Computed values

Q: What does WC give for BaMn4O8 (R-3m)?
A: The net magnetic moment μ is 0.8 μ_B/atom.